| formula | symmetry | system | method | V/N [Å³/atom] |
|---|---|---|---|---|
| MgCd2HgTe4 | No. 156 | P3m1 ordering, 10% unlike pairs | hybrid DFT (HSE06) | 35.0 |
| La4PdPt3Si4 | No. 5 | biaxially strained by +1% in the (001) plane | PET-OMat-S (machine-learned potential) | 22.6 |
| Rh2AgGe | No. 225 | - | hybrid DFT (HSE06) | 14.4 |
| Pt5Al | No. 65 | - | hybrid DFT (HSE06) | 14.8 |